Bi4Br3Ca4IO8 (Cm), -0.5% biaxial strain in the (010) plane
functional: PBEsol
remark: doubtful
harmonic average of the effective mass of holes over crystal directions: 1.726 m₀

rock-salt GeC (Fm-3m)
functional: optB88-vdW
remark: doubtful: it includes the strain energy of another functional's geometry
enthalpy of formation: 1.2 eV atom⁻¹

AlAu2BO4 (I-4)
functional: SevenNet-l3i5 (machine-learned potential)
enthalpy of formation: -1.4 eV atom⁻¹

Ba3Ge4 (Immm)
functional: r2SCAN
length of lattice vector a: 4.290 Å
unit-cell parameter b: 5.076 Å
c lattice constant: 19.66 Å
density ρ: 5.450 g/cm3
average nearest-neighbor distance: 2.955 Å

AuCd3Cu2Mg2 (C222)
functional: PBEsol
volume: 17 A^3/atom

Br3Cl3Ti2 (Amm2)
functional: r2SCAN+D3(BJ)
length of lattice vector a: 5.811 Å
unit-cell parameter b: 11.08 Å
c lattice constant: 6.438 Å
density ρ: 3.540 g/cm3
average nearest-neighbor distance: 2.456 Å
shortest Br–neighbor distance in the first coordination shell: 2.513 Å

InTi3Bi5 (P6/mmm)
functional: M06-SX
remark: doubtful
DOS within ~0.2 eV of EF: 0.258 states/eV per atom

CoTa4W5 (P4/mmm), on the lattice of Ta4NbW5
functional: r2SCAN
net magnetization: 0.2 μ_B/atom

B6As5Sb (Pm), -1% biaxial strain in the (100) plane
functional: TASK
harmonic average of the effective mass of holes over crystal directions: 0.200 m₀

Au2BaHfSe4 (I222)
functional: HSE06
calculated E_gap: 2.0 eV

Co2Ni3Pt5 (C2/m)
functional: PET-OMat-S (machine-learned potential)
B0: 196 GPa

CCo2Sc (P6222), -1.2% uniaxial strain along [1-100]
functional: SevenNet-0 (machine-learned potential)
ΔE vs. the undeformed cell: 0.430 meV atom⁻¹
uniaxial stress (+ tensile, − compressive): -1.004 GPa

Fe3Mn13 (Amm2)
functional: SevenNet-0 (machine-learned potential)
B0: 264 GPa

Au5Cr (C2/m)
functional: PBEsol
shortest Au–neighbor distance in the first coordination shell: 2.784 Å
longest Au bond length in the first coordination shell: 2.900 Å

Mn2CrSiS6 (R3), on the lattice of Mn2CrGeS6
functional: PBEsol+DMFT
largest lasting magnetic moment of any d shell in the paramagnetic regime: 4.186 Bohr magnetons
maximum equal-time d-shell moment: 4.274 Bohr magnetons

YHfNO2 (I212121)
functional: AM05
calculated E_gap: 2.4 eV

Xe (P63/mmc)
functional: r2SCAN+D3(BJ)
harmonic average of the effective mass of holes over crystal directions: 1.674 m₀

Co4Cu3 (I4/mmm), on the lattice of Co4Pt3
functional: MACE-MPA-0 (machine-learned potential)
Voigt–Reuss–Hill shear modulus: 44.80 GPa
polycrystalline Young's modulus (Hill): 112.0 GPa
elastic stiffness coefficient c11: 128.8 GPa
elastic stiffness coefficient c12: 27.85 GPa
elastic stiffness coefficient c13: 62.72 GPa
elastic stiffness coefficient c33: 109.1 GPa

F6NO2P (C2/m), +1% biaxial strain in the (001) plane
functional: HSE06+D3
calculated E_gap: 5.7 eV

CGe4Pb4Sn (I-4m2)
functional: WC
DOS within ~0.2 eV of EF: 0.210 states/eV per atom

Al5As4Sb (Imm2)
functional: GFN1-xTB (tight binding)
frequency of the lowest Γ-point optical mode (negative values denote imaginary frequencies): -26.15 cm^-1

HfTiAsSb (P3m1), P3m1 order with 12% unlike pairs
functional: HSE06
remark: doubtful: it includes the strain energy of another functional's geometry
enthalpy of formation: -0.8 eV atom⁻¹

MgPdZnZr (F-43m)
functional: MS-B86bl
calculated E_gap: 0.0 eV

O4Pb2Zr (I4/mmm), on the lattice of Ba2ZrO4
functional: r2SCAN
calculated E_gap: 2.2 eV

In2Si2O7 (C2/m), +1.6% uniaxial strain along [001], other dimensions held
functional: HSE06
calculated smallest valence-to-conduction band gap at the same k-point: 4.700 eV
ΔE vs. the undeformed cell: 2.048 meV atom⁻¹
uniaxial stress (+ tensile, − compressive): 3.855 GPa

Ga2B2N3As (P3m1), at 2 GPa
functional: LDA
DOS within ~0.2 eV of EF: 0.197 states/eV per atom

AgO6V2 (P-1), at 8 GPa
functional: PBEsol+U
largest on-site spin moment: 0.001 Bohr magnetons

C5N4 (R3c), +2% biaxial strain in the (11-20) plane
functional: PBEsol+D3(BJ)
remark: doubtful
CBM effective mass: 2.84 m₀

BeCd3S2Te2 (R3m)
functional: HISS
calculated smallest valence-to-conduction band gap at the same k-point: 1.345 eV
harmonic average of the effective mass of holes over crystal directions: 0.337 m₀

CsHI2 (I4/mcm), -1.5% uniaxial strain along [100], other dimensions held
functional: r2SCAN+SOC
calculated smallest valence-to-conduction band gap at the same k-point: 3.970 eV

Al5As4Ga3Sb4 (Cm)
functional: HSE06
CBM effective mass: 0.20 m₀

NiO6SeSr (P312)
functional: r2SCAN
B0: 122 GPa